Simulation summary

[PBE+D3(BJ)] Hf3Ta2S2Se8 (Cm): mean atomic volume = 22 A^3/atom
[PBE] Ge11C (P3m1, #156): enthalpy of formation = 0.3 eV atom⁻¹
[PBE] α-GeTe (R3m, #160), +1.5% biaxial strain parallel to (0001) (remark: doubtful): effective mass of electrons = 0.18 m_e
[PBE] GeSSe, sheet, +1% biaxial strain in its plane (remark: doubtful): E_vac − E_CBM = 6.0 eV